Calculated properties

IrAuB (space group Fddd)
functional: r2SCAN
permittivity at 633 nm (ε1): 5.1
permittivity at 633 nm (ε2): 23

VGaAl2 (space group I-4m2)
functional: r2SCAN
permittivity at 633 nm (ε1): 17
permittivity at 633 nm (ε2): 22

Ca2NiZn7 (space group P-4m2)
functional: r2SCAN
permittivity at 633 nm (ε1): -15
permittivity at 633 nm (ε2): 12

ScPt2In (space group P4/mmm)
functional: r2SCAN
permittivity at 633 nm (ε1): -0.58
permittivity at 633 nm (ε2): 26

CuNi3Se8 (space group C2/m)
functional: r2SCAN
permittivity at 633 nm (ε1): -8.4
permittivity at 633 nm (ε2): 22

Sc12Ni5Al (space group Immm)
functional: r2SCAN
permittivity at 633 nm (ε1): -3.3
permittivity at 633 nm (ε2): 18

Pd6ZnSb (space group P4/mmm)
functional: r2SCAN
permittivity at 633 nm (ε1): -8.6
permittivity at 633 nm (ε2): 27

ZrNi5 (space group P6/mmm)
functional: r2SCAN
permittivity at 633 nm (ε1): -11
permittivity at 633 nm (ε2): 25